dihafnium sulfide (P6$_{3}$/mmc), +0.75% biaxial strain in the (0001) plane by rev-vdW-DF2 -> volume 19 Å³/atom
LaRhGa (C2/m) by DFT-PBEsol -> volume 21 Å³/atom
Cr2Mn3Al (P4/mmm), +1.5% biaxial strain in the (001) plane by revTPSS -> volume 11 Å³/atom
RbCa$_{2}$BO$_{3}$Br$_{2}$ (R32) by DFT (r2SCAN) -> volume 30 Å³/atom
ZnAl2SeTe3 (P1) by HISS+SOC -> volume 29 Å³/atom
Mg2Zn3S3Te2 (R3m), +1% uniaxial strain along [1-100] by hybrid DFT (HSE06) -> volume 25 Å³/atom
Mg4AuTl (I422) by r2SCAN+rVV10 -> volume 22 Å³/atom
Na3Sr3AsSb2 (P-62m) by DFT-PBEsol -> volume 30 Å³/atom
MgHgO2 (R-3m), at 8 GPa by MACE-MPA-0 (machine-learned potential) -> volume 13 Å³/atom
ZrNi$_{6}$Al (P4/mmm), at 16 GPa by AM05 -> volume 11 Å³/atom
SrCa$_{2}$O$_{3}$ (P-3m1) by DFT-PBEsol -> volume 15 Å³/atom
HfPb2GeO8 (Pmmm) by PET-MAD-S 1.6 (machine-learned potential) -> volume 13 Å³/atom
AgHg$_{2}$BSe$_{4}$ (I-4) by MACE-MPA-0 (machine-learned potential) -> volume 25 Å³/atom
Ag2AlBS4 (I-4), -1.5% biaxial strain in the (001) plane by DFT (r2SCAN) -> volume 18 Å³/atom
Na$_{2}$SnGeCl$_{6}$ (R3) by DFT (r2SCAN) -> volume 30 Å³/atom
SrTiV$_{2}$O$_{8}$ (P-3m1) by r2SCAN0 -> volume 14 Å³/atom